Q: What does ωB97X-D3(BJ) give for gaseous BMe2(CH2SiMe3)⁺ (doublet, cation of: dimethyl(trimethylsilylmethyl)borane)?
A: The Hirshfeld spin pop. per CH3 ligand (max) is 0.17 and the Hirshfeld spin population on the trimethylsilylmethyl ligand is 0.71.